Simulation summary

SevenNet-0 (machine-learned potential) gives a neutral vacant chlorine site (site 1 of 2) in Na2LiTlCl6 (space group #146) (40-atom cell, from the pure elements) a defect formation energy of 0.73 eV.
PBEsol predicts that the (110) surface plane of Ru4CoAl5 (space group #123) (4.2 Å film) has a work function Φ of 4.75 eV.
PBEsol+D3(BJ)-ATM predicts that the (10-10) surface plane of UPtSn (space group #189) (6.3 Å film) (remark: doubtful: the result may have an error that comes from the set-up or the analysis) has a largest atomic spin magnetic moment of 2.337 μB.
HSE06 predicts that the (100) surface plane of CdHg2S3 (space group #44) (6.2 Å film) has a calculated band-gap energy of 1.98 eV.
r2SCAN gives the (100) surface plane of Ti2PtSi2 (space group #127) (12.4 Å film) a mean distance to the closest neighbouring atom of 2.460 Å, a film thickness measured between the outermost atomic centers of 11.26 Å and a minimum interatomic distance of 2.314 Å.
PBEsol gives the (0001) surface plane of NiGeO3 (space group #148) (4.5 Å film) a VBM depth below vacuum of 5.43 eV.
r2SCAN predicts that a neutral Pd-on-Pt antisite in Sc5PtPd2 (space group Fmmm) (32-atom cell, from the pure elements) has a defect formation energy of 1.15 eV.
optPBE-vdW predicts that Mg3Si2 (space group #127) has a DOS within ~0.4 eV of E_F of 0.290 states/eV per atom.
r2SCAN predicts that RhSbO4 (space group #109) has a formation energy from the elements of -1.30 eV atom⁻¹.
r2SCAN predicts that the (100) surface plane of Fe5Pd7 (space group #12) (6.6 Å film) has a mean distance to the closest neighbouring atom of 2.533 Å, a film thickness measured between the outermost atomic centers of 5.619 Å and a minimum interatomic distance of 2.458 Å.
r2SCAN predicts that a neutral vacant zinc site in Sc4Pt2AgZn (space group #166) (32-atom cell) has a DOS within ~0.4 eV of E_F of 0.632 states/eV per atom.
MS1 gives a neutral titanium-on-manganese antisite in TiMnO4 (space group #66) (36-atom cell, from the pure elements) (remark: doubtful: it includes the strain energy of another functional's geometry) a defect formation energy of -3.28 eV.
HSE06 gives a (001) slab of Zr3Au2Zn4 (about 14 Å thick ({10-11} on the underlying hexagonal axes), with Hg for the outermost Zn) a work function Φ of 4.37 eV.
r2SCAN+D3(BJ) gives the (100) surface plane of Ti4Al (space group #74) (8.8 Å film) a DOS within ~0.2 eV of E_F of 1.524 states/eV per atom.
PBEsol gives the (100) surface plane of Pb3Sn2Se2Te3 (space group #12) (19.1 Å film) a VBM depth below vacuum of 4.25 eV.
r2SCAN gives MgZr5Zn4 (space group #123) a volume per atom of 19.0 A^3/atom.
PBEsol predicts that a neutral vacant silicon site in NpNi2Si2 (space group #139) (40-atom cell) (remark: doubtful) has a DOS within ~0.4 eV of E_F of 1.685 states/eV per atom, a spin polarisation in the vicinity of the Fermi level of 1.23 % and a net spin magnetic moment per cell of 0.388 μB.
PBEsol predicts that lead at the aluminum position in 211 MAX phase Ti2AlC (5.56% Pb) has a DOS within ~0.4 eV of E_F of 0.400 states/eV per atom.
r2SCAN+D3(BJ) predicts that Cd substituting for Ag in BaPdAg (space group P-6m2) (1 in 12) has a substitutional energy of -0.38 eV.
HSE06 gives the (10-10) surface plane of AuBi2Sb (space group #166) (6.2 Å film) (remark: doubtful) a work function Φ of 4.48 eV.
PET-MAD-S 1.6 (machine-learned potential) predicts that Ti5Ru4Cu (space group #83) has a formation energy from the elements of -0.67 eV atom⁻¹.
HSE06 predicts that the (100) surface of LaZr2Ir2 (space group I4/mmm) (6.8 Å film) has a calculated band-gap energy of 0.00 eV.
HISS gives Li substituting for Ag in LaYAgZn (space group F-43m) (1 in 8) a DOS within ~0.4 eV of E_F of 0.691 states/eV per atom.
PBEsol gives a neutral Co vacancy (next to 5 Co, 3 Ge and 3 Si) in Co7Ge2Si2 (space group P-6m2) (33-atom cell) a DOS within ~0.4 eV of E_F of 1.087 states/eV per atom, a spin polarisation in the vicinity of the Fermi level of -17.10 % and a largest atomic spin magnetic moment of 1.190 μB.